Calculated properties

| compound | functional | remark | ΔE_ads from the free atom (negative = exothermic) [eV] |
|---|---|---|---|
| Au adatom on Mo(110) | RPBE | the same calculation in r2SCAN+rVV10 missed its lab check on metal adatoms | -3.146 |